## KUO$_{3}$ [Pm$\bar{3}$m], molybdenum-on-uranium substitution, 1 in 7
LDA+U results
net spin magnetisation per cell: 7 μ_B
highest spin moment of any atom: 0.851 μ_B

## MnCoO$_{4}$ [C2/m], technetium-on-manganese substitution, 1 in 6
DFT (r2SCAN) results
net spin magnetisation per cell: 18 μ_B
highest spin moment of any atom: 2.662 μ_B